## a-HfO2 (6.7 F/nm²), surface Hf atom (bonded to 5 F and O, and to N of the adsorbate; 1.7 Å below the adsorbate-free surface's top heavy atom) beside intact adsorbed N2H4, surface coverage 0.84 nm⁻²
PBEsol ΔSCF on r²SCAN+rVV10 geometries results
remark: its lab check passed, but had no case like this; one small patch, and a learned potential made the glass; the surface is metastable, as it has a lower form; its calibration, in a metal, may not carry over; a bond of the surface opens; less sure for a transition metal in a compound
core-level Hf 4f7/2 binding energy (from the vacuum level of the adsorbate-free surface, calibrated to one measured line): 22.79 eV